Simulation summary

Formula	Space group	Case	Functional	Remark	Result
Co1 Ni2 Ru1	Imm2	-	DFT (r2SCAN)	doubtful: it includes the strain energy of another functional's geometry	formation energy from the elements 0.1 eV/atom
N2 Pb1 Si1 V4	P2/m	-	DFT (r2SCAN)	-	K0 143 GPa
Mg1 Te6 Zn5	P3m1	-	DFT-PBEsol	doubtful	mean electronic dielectric constant ε∞ 8.498; polarization-averaged long-wavelength refractive index 2.915
Co2Ag3Ru3	Amm2	-	hybrid DFT (HSE06)	doubtful: it includes the strain energy of another functional's geometry	formation energy from the elements 0.4 eV/atom
Ge3 Mg2	C2/m	-	hybrid DFT (HSE06)	doubtful	N(E) within ~0.2 eV of EF 0.294 states/eV per atom
N4 Zr5	R-3m	-	WC	-	N(E) within ~0.2 eV of EF 0.501 states/eV per atom
C2H5N3S3	Cc	-	DD-PBE0	-	calculated direct band gap 3.548 eV
MnGe3SSe3	Cm	-	DFT-PBEsol	not the ground state	volume 20 A^3/atom
Co3 Ir1 Sb4 Ti4	P-43m	-	PET-OMat-S (machine-learned potential)	-	polycrystalline longitudinal elastic wave velocity vl 5.263 km s⁻¹; vt (polycrystal) 2.925 km s⁻¹; elastic Debye temperature θD 371.7 K
Nb1 Ni3	R-3m	-	SevenNet-0 (machine-learned potential)	-	K0 238 GPa
Ge1 Mg2 O6 Si1	Cc	[001] axis strained uniaxially by +2.4%	DFT-PBEsol	-	E_strain 3.446 meV atom⁻¹; uniaxial stress (tension positive) 4.594 GPa
Cr1 Mo4 Nb1	Cmmm	-	hybrid DFT (HSE06)	-	elastic Debye temperature θD 470.9 K
Ge2 Ir6 Si1	P-62m	-	PET-OMat-S (machine-learned potential)	without LO-TO splitting	ω_max(Γ) 321 1/cm
Al3 Ga2 In2 P7	R3m	-	PET-MAD-S 1.6 (machine-learned potential)	-	G_VRH 41.71 GPa; Young's modulus E in the Hill approximation 105.5 GPa; elastic constant C11 136.5 GPa; elastic constant C12 46.39 GPa; elastic constant C13 38.06 GPa; elastic constant C33 154.5 GPa
Zr2IrNi3Si4	P-4m2	-	DFT-PBEsol	-	formation energy from the elements -0.9 eV/atom
Nb6 Si1 W1	Pm-3	-	DFT-PBEsol	-	N(E) within ~0.2 eV of EF 0.695 states/eV per atom; G_VRH 82.77 GPa; Young's modulus E in the Hill approximation 218.8 GPa; elastic constant C11 345.1 GPa; elastic constant C12 134.2 GPa; elastic constant C44 70.35 GPa